First-principles data

| Formula | Case | Method | Remark | Result |
|---|---|---|---|---|
| a-In–Ga–Zn–O with cation ratio In:Ga:Zn = 1:3:6 | O atom (bonded to 1 In, 1 Ga and 2 Zn at 1.89 to 2.36 Å), defect-free, quenched sample 6 | HSE06 on r²SCAN geometries | such values missed their lab check; a learned potential made the glass | ¹⁷O C_Q 3.56 MHz |
| a-In–Ga–Zn–O with cation ratio In:Ga:Zn = 2:1:1 | O atom (bonded to 3 In and 1 Ga; 2.59 Å from the defect) at an O vacancy holding one H (charge -1; as H on metal; the missing O was bonded to 1 In, 2 Ga and 1 Zn; nearest metals Ga at 1.6 Å, Ga at 1.6 Å, Zn at 2.1 Å, In at 2.1 Å and In at 3.7 Å) | LAK on r²SCAN geometries | such values missed their lab check; a learned potential made the glass; it may ionize in a larger cell; metals trap two of the electrons, and in HSE06 such forms are almost never as stable as charge +1 | ¹⁷O C_Q -2.75 MHz |
| a-In–Ga–Zn–O with cation ratio In:Ga:Zn = 4:1:1 | O atom (bonded to 2 In, 1 Ga and 1 Zn; 3.52 Å from the defect) at an O vacancy (charge 0; the missing O was bonded to 2 In, 1 Ga and 1 Zn; nearest metals Zn at 1.7 Å, Ga at 2.0 Å, In at 2.4 Å, In at 2.6 Å and Ga at 3.2 Å) | r²SCAN | such values missed their lab check; a learned potential made the glass | ¹⁷O C_Q -2.57 MHz; asymmetry parameter of the nuclear quadrupole interaction 0.11 |
| a-In–Ga–Zn–O with cation ratio In:Ga:Zn = 2:3:1 | O atom (bonded to 1 In and 2 Ga; 3.75 Å from the defect) at an O vacancy holding two H (charge +2; as one H on metal and a hydroxyl; the missing O was bonded to 2 In and 1 Ga; nearest metals Ga at 1.8 Å, In at 2.1 Å, In at 2.5 Å, Ga at 2.9 Å and Zn at 3.1 Å) | LAK on r²SCAN geometries | such values missed their lab check; a learned potential made the glass | ¹⁷O C_Q 4.17 MHz |
| non-crystalline In-Ga oxide of metal composition In:Ga = 1:1 | O atom (bonded to 1 In and 2 Ga; 3.64 Å from the defect) at an O vacancy (charge +2; the missing O was bonded to 3 In and 1 Ga; nearest metals In at 2.0 Å, In at 2.1 Å, Ga at 2.3 Å, In at 2.5 Å and Ga at 3.3 Å) | HSE06 on r²SCAN geometries | such values missed their lab check; a learned potential made the glass | ¹⁷O C_Q 6.12 MHz |
| non-crystalline Ga-Zn oxide of metal composition Ga:Zn = 1:2 | O atom (bonded to 1 Ga and 2 Zn; to 1 Ga and 3 Zn without the defect; 3.20 Å from the defect) at an O vacancy holding one H (charge +1; as H on metal; the missing O was bonded to 4 Zn; nearest metals Zn at 1.7 Å, Zn at 1.9 Å, Zn at 2.1 Å, Zn at 2.4 Å and Zn at 3.4 Å) | LAK on r²SCAN geometries | such values missed their lab check; a learned potential made the glass | ¹⁷O C_Q 4.45 MHz |
| amorphous phase of InGaZnO4 (3 K/ps quench) | O atom (bonded to 1 In, 1 Ga and 1 Zn; 3.17 Å from the defect) at an O vacancy with one H 2.9 Å away (charge -1; as H on metal; the missing O was bonded to 3 In; the metals nearest to the vacant site are In at 1.9 Å, In at 1.9 Å, In at 2.0 Å, Zn at 2.9 Å and Ga at 3.5 Å) | HSE06 on r²SCAN geometries | such values missed their lab check; a learned potential made the glass; metals trap two of the electrons, and in HSE06 such forms are almost never as stable as charge +1; includes a lasting rearrangement of the glass | ¹⁷O C_Q 4.24 MHz |
| non-crystalline In-Zn oxide of metal composition In:Zn = 2:1 | O atom (neighbours Zn at 2.03 Å (which has 4 O), In at 2.14 Å (5 O), In at 2.25 Å (6 O), In at 2.29 Å (6 O); 2.67 Å from the defect) at an O vacancy (charge 0; the missing O was bonded to 3 In and 1 Zn; nearest metals In at 1.7 Å, In at 2.2 Å, Zn at 2.3 Å, In at 2.7 Å and Zn at 3.4 Å) | HSE06 on r²SCAN geometries | such values missed their lab check; a learned potential made the glass; it may ionize in a larger cell | ¹⁷O C_Q 2.36 MHz; asymmetry parameter of the nuclear quadrupole interaction 0.60 |
| non-crystalline In-Zn oxide of metal composition In:Zn = 1:1 | O atom (bonded to 3 In at 2.10 to 2.16 Å), defect-free, quenched sample 6 | r²SCAN | such values missed their lab check; a learned potential made the glass | ¹⁷O C_Q 2.30 MHz; asymmetry parameter of the nuclear quadrupole interaction 0.28 |
| non-crystalline In-Ga oxide of metal composition In:Ga = 1:5 | O atom (bonded to 1 In and 3 Ga; 3.01 Å from the defect) at interstitial H (charge +1; as a hydroxyl; nearest metals Ga at 2.3 Å, In at 2.6 Å, Ga at 2.7 Å, In at 2.9 Å and In at 2.9 Å) | LAK on r²SCAN geometries | such values missed their lab check; a learned potential made the glass | ¹⁷O C_Q 2.63 MHz |
| a-In–Ga–Zn–O with cation ratio In:Ga:Zn = 3:2:1 | O atom (bonded to 4 In at 2.14 to 2.18 Å), defect-free, quenched sample 3 | r²SCAN | such values missed their lab check; a learned potential made the glass | ¹⁷O C_Q -2.60 MHz; asymmetry parameter of the nuclear quadrupole interaction 0.70 |
| a-In–Ga–Zn–O with cation ratio In:Ga:Zn = 2:1:3 | O atom (bonded to 3 In and 1 Zn; 3.26 Å from the defect) at an O vacancy holding one H (charge +1; as H on metal; the missing O was bonded to 2 In and 1 Ga; nearest metals In at 2.1 Å, In at 2.3 Å, Ga at 2.7 Å, Zn at 3.0 Å and Ga at 3.2 Å) | LAK on r²SCAN geometries | such values missed their lab check; a learned potential made the glass; includes a lasting rearrangement of the glass | ¹⁷O C_Q -3.11 MHz |
| amorphous In-Ga oxide (In:Ga = 1:2) | O atom (bonded to 1 In and 2 Ga; to 2 In and 1 Ga without the defect; 3.18 Å from the defect) at an O vacancy with one H 4.3 Å away (charge +1; as H on metal; the missing O was bonded to 1 In and 2 Ga; the metals nearest to the vacant site are Ga at 1.9 Å, In at 2.0 Å, Ga at 2.3 Å, In at 2.9 Å and Ga at 3.5 Å) | r²SCAN | such values missed their lab check; a learned potential made the glass | ¹⁷O C_Q -4.68 MHz; asymmetry parameter of the nuclear quadrupole interaction 0.80 |
| amorphous In-Ga-Zn oxide (In:Ga:Zn = 1:4:1) | O atom (bonded to 2 Ga and 1 Zn; 2.94 Å from the defect) at interstitial H (charge +1; as a hydroxyl; nearest metals Ga at 2.3 Å, Ga at 2.6 Å, In at 2.7 Å, Zn at 3.0 Å and Ga at 3.2 Å) | HSE06 on r²SCAN geometries | such values missed their lab check; a learned potential made the glass | ¹⁷O C_Q 6.45 MHz |
| amorphous In-Ga-Zn oxide (In:Ga:Zn = 1:2:1) | O atom (bonded to 2 In and 1 Zn; to 2 In and 2 Ga without the defect; 1.90 Å from the defect) at an O vacancy (charge +2; the missing O was bonded to 1 In and 2 Zn; nearest metals Zn at 2.0 Å, In at 2.0 Å, Zn at 2.1 Å, Ga at 3.5 Å and In at 3.7 Å) | HSE06 on r²SCAN geometries | such values missed their lab check; a learned potential made the glass; includes a lasting rearrangement of the glass | ¹⁷O C_Q 5.92 MHz |
| amorphous In2O3 | O atom (bonded to 4 In; 2.71 Å from the defect) at an O vacancy holding one H (charge +1; as H on metal; the missing O was bonded to 4 In; nearest metals In at 2.3 Å, In at 2.4 Å, In at 2.5 Å, In at 2.5 Å and In at 3.0 Å) | HSE06 on r²SCAN geometries | such values missed their lab check; a learned potential made the glass | ¹⁷O C_Q 4.35 MHz |
| a-In–Ga–Zn–O with cation ratio In:Ga:Zn = 5:1:6 | O atom (of a hydroxyl; neighbours In at 2.26 Å (which has 6 O), In at 2.37 Å (6 O), In at 2.39 Å (5 O); H at 0.973 Å; 0.97 Å from the defect) at interstitial H (charge -1; as a hydroxyl; nearest metals Zn at 2.6 Å, In at 2.7 Å, Ga at 2.8 Å, In at 2.9 Å and In at 2.9 Å) | LAK on r²SCAN geometries | such values missed their lab check; a learned potential made the glass; it may ionize in a larger cell; metals trap two of the electrons, and in HSE06 such forms are almost never as stable as charge +1 | ¹⁷O C_Q -5.83 MHz; asymmetry parameter of the nuclear quadrupole interaction 0.37 |
| non-crystalline Ga-Zn oxide of metal composition Ga:Zn = 5:1 | O atom (bonded to 2 Ga and 1 Zn; 2.76 Å from the defect) at an O vacancy holding one H (charge +1; as H on metal; the missing O was bonded to 2 Ga and 1 Zn; nearest metals Ga at 1.7 Å, Zn at 2.0 Å, Ga at 2.5 Å, Ga at 2.8 Å and Ga at 3.2 Å) | HSE06 on r²SCAN geometries | such values missed their lab check; a learned potential made the glass | ¹⁷O C_Q 6.91 MHz |
| amorphous Ga-Zn oxide (Ga:Zn = 2:1) | O atom (bonded to 1 Ga and 3 Zn; 3.03 Å from the defect) at an O vacancy (charge 0; the missing O was bonded to 2 Ga and 2 Zn; nearest metals Zn at 1.6 Å, Zn at 1.6 Å, Ga at 1.9 Å, Ga at 2.5 Å and Ga at 3.5 Å) | r²SCAN | such values missed their lab check; a learned potential made the glass | ¹⁷O C_Q -1.48 MHz; asymmetry parameter of the nuclear quadrupole interaction 0.88 |
| amorphous In-Ga-Zn oxide (In:Ga:Zn = 2:1:2) | O atom (bonded to 2 In and 2 Ga; 2.47 Å from the defect) at an O vacancy with one H 3.5 Å away (charge -1; as H on metal; the missing O was bonded to 2 In and 1 Zn; the metals nearest to the vacant site are In at 1.6 Å, Zn at 1.7 Å, Zn at 1.8 Å, In at 3.6 Å and Zn at 4.0 Å) | r²SCAN | such values missed their lab check; a learned potential made the glass; metals trap two of the electrons, and in HSE06 such forms are almost never as stable as charge +1 | ¹⁷O C_Q 3.00 MHz; asymmetry parameter of the nuclear quadrupole interaction 0.07 |
| a-Ga2O3 | O atom (bonded to 3 Ga; 3.06 Å from the defect) at interstitial H (charge -1; as H on metal; nearest metals Ga at 1.6 Å, Ga at 1.9 Å, Ga at 2.9 Å, Ga at 3.0 Å and Ga at 3.4 Å) | LAK on r²SCAN geometries | such values missed their lab check; a learned potential made the glass; usually not the lowest form at this charge; includes a lasting rearrangement of the glass | ¹⁷O C_Q 5.44 MHz |
| non-crystalline In-Ga oxide of metal composition In:Ga = 3:1 | O atom (bonded to 3 In and 1 Ga; 3.24 Å from the defect) at an O vacancy (charge 0; the missing O was bonded to 2 In and 2 Ga; nearest metals Ga at 1.7 Å, In at 2.3 Å, Ga at 2.4 Å, In at 2.5 Å and Ga at 3.5 Å) | LAK on r²SCAN geometries | such values missed their lab check; a learned potential made the glass; the structure isn't a minimum in HSE06; it may ionize in a larger cell | ¹⁷O C_Q -3.11 MHz |
| amorphous Ga-Zn oxide (Ga:Zn = 1:1) | O atom (bonded to 1 Ga and 2 Zn; 3.88 Å from the defect) at interstitial H (charge +1; as a hydroxyl; nearest metals Zn at 2.5 Å, Ga at 2.5 Å, Ga at 2.5 Å, Ga at 2.6 Å and Zn at 2.8 Å) | LAK on r²SCAN geometries | such values missed their lab check; a learned potential made the glass; includes a lasting rearrangement of the glass | ¹⁷O C_Q 4.90 MHz |
| non-crystalline In-Ga oxide of metal composition In:Ga = 2:1 | O atom (bonded to 3 In and 1 Ga; to 2 In and 1 Ga without the defect; 2.65 Å from the defect) at an O vacancy holding one H (charge -1; as H on metal; the missing O was bonded to 1 In and 2 Ga; nearest metals In at 1.7 Å, Ga at 1.9 Å, Ga at 2.4 Å, In at 3.2 Å and Ga at 3.4 Å) | LAK on r²SCAN geometries | such values missed their lab check; a learned potential made the glass; it may ionize in a larger cell; metals trap two of the electrons, and in HSE06 such forms are almost never as stable as charge +1 | ¹⁷O C_Q 2.77 MHz |